rhombohedral VMo2P3 (space group No. 155); PBEsol; volume 13.8 Å³ per atom
tetragonal GaAl2Sb3 (space group No. 119), at p = 0.5 GPa; r²SCAN; change in volume -0.886 %
tetragonal CsRbLi2Se2 (space group No. 99); PET-MAD-S 1.6 (machine-learned potential); elastic constant C44 9.77 GPa; Poisson's ratio (Hill average) 0.247; longitudinal speed of sound in a polycrystal 3.124 km/s; transverse speed of sound in a polycrystal 1.812 km/s; elastic Debye temperature 197.3 K
trigonal ScPd2Mg2 (space group No. 164); HSE06; elastic constant C33 113.8 GPa; elastic constant C44 28.71 GPa; Poisson's ratio (Hill average) 0.360; longitudinal speed of sound in a polycrystal 4.638 km/s; transverse speed of sound in a polycrystal 2.167 km/s; elastic Debye temperature 269.2 K
hexagonal Ti4InAlC2 (space group No. 187); PBEsol; phonon-limited resistivity at 300 K 11.7 μΩ cm
NbIrZn (space group Cmcm); BEEF-vdW; formation energy -0.39 eV per atom
trigonal LaYCN2O2 (space group No. 156); SevenNet-l3i5 (machine-learned potential); volume 15.5 Å³ per atom
orthorhombic K2NaLiSSe (space group No. 25); vdW-DF-C09 (remark: doubtful); hole mass (harmonic mean over directions) 1.270 m_e